Simulation summary

Task: estimate the r²SCAN+rVV10 result for MgB$_{2}$F$_{8}$ (C2/m, monoclinic).
Answer: Bader partial charge averaged over Mg sites 1.81 e, Bader partial charge averaged over B sites 2.52 e and Bader partial charge averaged over F sites -0.86 e

Task: estimate the r²SCAN+U result for SrCaMn2O6 (Pmc21).
Answer: energy above the convex hull 40 meV atom⁻¹ and ρ 5.19 g/cm³

Task: estimate the DFT-r2SCAN result for the 193Ir nuclear gamma resonance (NGR) spectrum of AlMoIr$_{2}$ (P4/mmm, tetragonal).
Answer: Ir IS vs. Ir metal 0.49 mm/s

Task: estimate the DFT-r2SCAN result for Ni$_{2}$Fe (C2/m, monoclinic).
Answer: Fe 3d partial density of states at the Fermi level per eV per Fe atom 0.62 and Ni 3d partial density of states at the Fermi level per eV per Ni atom 0.76

Task: estimate the r²SCAN+U result for SnFeMgLaO$_{6}$ (Pc, monoclinic).
Answer: electron effective mass for density of states calculations 21 m_0, effective conduction band density of states (300 K) 2.4e+21 cm^-3, energy difference from the first conduction band to the next with the same spin 0.00 eV, effective mass of holes 3.9 m_0, valence-band density-of-states effective mass 3.8 m_0 and N$_{V}$ (300 K) 1.8e+20 cm^-3

Task: estimate the DFT-r2SCAN result for Co$_{3}$W (I4/mmm, tetragonal).
Answer: Fermi-level DOS including spin-orbit effects 0.58 per eV per atom and atomisation energy per atom including spin-orbit effects 5.23 eV/atom

Q: What does r²SCAN shifted to the HSE06 gap give for CaO$_{2}$ (C2/c, monoclinic)?
A: The optical absorption edge at 1 μm⁻¹ (direct transitions only) is 5.86 eV, the calculated absorption threshold measured from the band-gap energy is 0.69 eV, the optical absorption edge at 10 μm⁻¹ (direct transitions only) is 6.03 eV, the direct absorption coefficient at 589 nm is 0.00 per μm and the ideal solar cell efficiency η (thickness L = 0.5 μm, direct absorption) is 0.0 %.

Task: estimate the DFT-r2SCAN result for Mo2MnB2 (Immm).
Answer: Mo 4d partial density of states at the Fermi level per eV per Mo atom 0.62, Mn 3d partial density of states at the Fermi level per eV per Mn atom 0.83 and B 2p partial density of states at the Fermi level per eV per B atom 0.084

Q: What does DFT-r2SCAN give for hollandite-type Ir$_{4}$KO$_{8}$ (I4/m, tetragonal)?
A: The CIELAB lightness L* is 46, the CIELAB red-green coordinate a* is 12, the CIELAB b* is -1 and the chroma (C*$_{ab}$) is 12.

Task: estimate the DFT-r2SCAN result for Sr3Pd7Si2 (R-3m).
Answer: bulk modulus 87 GPa

Task: estimate the DFT-r2SCAN result for Pd4CuAl (Cmmm).
Answer: average QTAIM atomic volume of Pd 16.9 Å³, average QTAIM atomic volume of Cu 10.7 Å³ and average QTAIM atomic volume of Al 5.7 Å³

Task: estimate the DFT-r2SCAN result for Al$_{3}$CuPd$_{4}$La$_{2}$ (P-4m2, tetragonal).
Answer: n(La 5d) per atom summed over filled states 2.0, E$_{F}$-referenced center of mass of the occupied La 5d partial DOS -2.43 eV, n(La 4f) per atom summed over filled states 0.2, E$_{F}$-referenced center of mass of the occupied La 4f partial DOS -2.00 eV, n(Pd 4d) per atom summed over filled states 9.3 and E$_{F}$-referenced center of mass of the occupied Pd 4d partial DOS -3.60 eV